formula	space group	system	theory	remark	result
densified amorphous SiO2	-	one CH4 molecule, at one cell's lowest site, centred 2.91 Å from the nearest atom of the undisturbed glass, closest contact H to O 2.46 Å	r2SCAN+rVV10	not checked against measurements; the glass is a bond-switching model	solution energy (from the free gas, negative if bound) -0.15 eV; zero-point correction to the solution energy 0.08 eV
excess Al atom in non-crystalline Sc$_{2}$O$_{3}$	-	charge state +3, E$_{F}$ at midgap, averaged over the lowest-energy site of each cell	r²SCAN	not checked against measurements; a learned potential made the glass; the glass settled further in some cells	solution energy (against bulk Al) -4.34 eV; solution energy (against a free Al atom) -7.93 eV
amorphous SiOCN containing 11 atomic percent hydrogen (modeled as Si$_{40}$O$_{40}$N$_{18}$C$_{10}$H$_{14}$)	-	one triplet O2 molecule, most stable site in a single supercell, center 2.8 Å from the nearest unperturbed host atom, shortest guest–host distance d(O–H) = 2.66 Å	PBE0-D3(BJ) on r2SCAN+rVV10 geometries	not checked against measurements; the glass is a bond-switching model; the search can miss sites where the gas takes an electron or reacts	solution energy (from the free gas, negative if bound) -0.22 eV
niobium diboride	P6/mmm, No. 191	Cu on the B site	optB86b-vdW on r2SCAN geometries	not checked against measurements	solution energy (against bulk Cu and bulk B) 1.42 eV
CoSi2	Fm-3m	interstitial Ge	PBEsol on r2SCAN geometries	not checked against measurements; a lower, disordered structure isn't counted; it pushes an atom of Co off its site	solution energy (against bulk Ge) 1.80 eV
TiSi2	Fddd	Zn on Si's site, rich limits set by the pure elements or spontaneous vacancies, ignoring other compounds	RPBE on r2SCAN geometries	not checked against measurements	solution energy (Ti-rich, Zn from bulk Zn) 0.29 eV; solution energy (Si-rich, Zn from bulk Zn) 1.06 eV
hexagonal Ti$_{2}$AlN	P6$_{3}$/mmc, No. 194	$\mathrm{Si_{Ti}}$ center	r²SCAN	not checked against measurements	solution energy (against bulk Si and bulk Ti) 3.90 eV
amorphous C$_{96}$H$_{54}$ (a-C:H, [H] = 36 at.%)	-	one H2O molecule, lowest-energy site in one cell, centered 2.35 Å from the nearest atom of the pristine glass, shortest H–H contact 1.95 Å	rev-vdW-DF2 on r2SCAN+rVV10 geometries	not checked against measurements; the glass is a bond-switching model; for the intact gas, which may also react with the glass	solution energy (from the free gas, negative if bound) -0.39 eV
amorphous Si$_{36}$O$_{75}$H$_{6}$ cell representing SiO$_{2}$ with one OH per six silicon atoms	-	one HCl molecule, most stable site in a single supercell, center 3.1 Å from the nearest unperturbed host atom, shortest guest–host distance d(H–O) = 1.87 Å	r2SCAN+rVV10	not checked against measurements; the glass is a bond-switching model	solution energy (from the free gas, negative if bound) -0.43 eV; zero-point correction to the solution energy 0.05 eV
phosphosilicate glass (PSG) with P:Si = 1:8 (Si$_{32}$P$_{4}$O$_{74}$ model)	-	one H2 molecule, most stable site in a single supercell, center 2.97 Å from the nearest unperturbed host atom, shortest guest–host distance d(H–O) = 2.61 Å	rev-vdW-DF2 on r2SCAN+rVV10 geometries	not checked against measurements; the glass is a bond-switching model	solution energy (from the free gas, negative if bound) -0.12 eV
Ta2N	P-31m	Mo on Ta's site, rich limits set by the pure elements or spontaneous vacancies, ignoring other compounds	r²SCAN	not checked against measurements	solution energy (Ta-rich, Mo from bulk Mo) 1.07 eV; solution energy (N-rich, Mo from bulk Mo) -0.47 eV
amorphous SiBCN containing 8 atomic percent hydrogen (modeled as Si$_{28}$B$_{24}$N$_{54}$C$_{8}$H$_{10}$)	-	one Ar atom, most stable site in a single supercell, center 3.02 Å from the nearest unperturbed host atom, shortest guest–host distance d(Ar–H) = 3.02 Å	r2SCAN on r2SCAN+rVV10 geometries	not checked against measurements; the glass is a bond-switching model	solution energy (from the free gas, negative if bound) -0.11 eV
Pt	Fm-3m	interstitial Cl, most stable site, Cl next to 4 Pt, Cl taken from Cl2 gas	PBEsol on rescaled r2SCAN geometries	not checked against measurements; run without spin, though r2SCAN would give the crystal moments; the small cell strains the interstitial, raising its energy	solution energy (without zero-point energy) 5.43 eV; solution energy (with zero-point energy from r2SCAN) 5.49 eV
Ta4N5	I4/m	Si on Ta's site, rich limits set by the pure elements or spontaneous vacancies, ignoring other compounds	PBEsol on r2SCAN geometries	not checked against measurements	solution energy (Ta-rich, Si from bulk Si) 2.61 eV; solution energy (N-rich, Si from bulk Si) -0.23 eV
excess Ru atom in non-crystalline Si$_{2}$N$_{2}$O	-	charge state -1, E$_{F}$ at midgap, averaged over the lowest-energy site of each cell	PBEsol on r2SCAN geometries	not checked against measurements; a learned potential made the glass; the guest binds to a flaw of the glass in some cells; the glass settled further in some cells	solution energy (against bulk Ru) 2.71 eV; solution energy (against a free Ru atom) -5.06 eV
organosilicate glass (SiCOH) with 25% of its bridges as Si-CH$_{2}$-Si (Si$_{32}$C$_{16}$O$_{48}$H$_{32}$ model)	-	one H2 molecule, lowest-energy site in one cell, centered 2.77 Å from the nearest atom of the pristine glass, shortest H–H contact 2.72 Å	r2SCAN on r2SCAN+rVV10 geometries	not checked against measurements; the glass is a bond-switching model	solution energy (from the free gas, negative if bound) -0.04 eV
hexagonal palladium silicide	P-62m, No. 189	O trapped at a vacancy of Si, the lowest of the inequivalent Si sites, O next to 1 Si, host Si displaced off the lattice sites, including the vacancy's formation, O taken from O2 gas, removed Si referred to the pure element	RPBE on rescaled r2SCAN geometries	not checked against measurements	solution energy (without zero-point energy) 1.41 eV; solution energy (with zero-point energy from r2SCAN) 1.42 eV
one excess Cu atom in amorphous carbon hydrogenated to 36 at.% H	-	defect charge 0, energetically preferred site of each cell, arithmetic mean over cells	DD-PBE0 on r2SCAN geometries	not checked against measurements; the glass is a bond-switching model; the glass settled further in some cells	solution energy (against a free Cu atom) -1.31 eV
tetragonal molybdenum disilicide	I4/mmm, No. 139	$\mathrm{Au_{Mo}}$ center	RPBE on r2SCAN geometries	not checked against measurements; may not be converged with the cell's size	solution energy (against bulk Au and bulk Mo) 3.82 eV
cubic platinum dialuminide	Fm-3m, No. 225	Cl trapped at a vacancy of Al, Cl adjacent to 4 Pt and 6 Al, including the cost of creating the Al vacancy, relative to gas-phase Cl$_{2}$ and pure aluminum	RPBE on rescaled r2SCAN geometries	not checked against measurements	solution energy (without zero-point energy) 2.26 eV; solution energy (with zero-point energy from r2SCAN) 2.27 eV
borophosphosilicate glass with three B and two P to 14 Si (modelled as Si28B6P4O75)	-	one Kr atom, at one cell's lowest site, centred 2.98 Å from the nearest atom of the undisturbed glass, closest contact Kr to O 3.12 Å	r2SCAN+rVV10	not checked against measurements; the glass is a bond-switching model	solution energy (from the free gas, negative if bound) -0.23 eV; zero-point correction to the solution energy 0.01 eV
TiAl	P4/mmm	H trapped at a vacancy of Ti, H next to 3 Ti and 2 Al, including the vacancy's formation, H taken from H2 gas, removed Ti referred to the pure element	r²SCAN	not checked against measurements; run without spin, though r2SCAN would give the crystal moments	solution energy (without zero-point energy) 1.73 eV; solution energy (with zero-point energy) 1.77 eV
hydrogenated amorphous silicon carbonitride (SiCN:H) with 39% H (modelled as Si36N22C28H54)	-	one NH3 molecule, at one cell's lowest site, centred 2.51 Å from the nearest atom of the undisturbed glass, closest contact H to H 2.26 Å	r2SCAN+rVV10	not checked against measurements; the glass is a bond-switching model	solution energy (from the free gas, negative if bound) -0.52 eV; zero-point correction to the solution energy 0.06 eV
cubic hafnium nitride	Fm-3m, No. 225	O trapped at a vacancy of N, O coordinated by 6 Hf, vacancy formation energy included, O from H$_{2}$O releasing H$_{2}$, removed N referenced to elemental N	r2SCAN+rVV10 on rescaled r2SCAN geometries	not checked against measurements	solution energy (without zero-point energy) 1.59 eV; solution energy (with zero-point energy from r2SCAN) 1.35 eV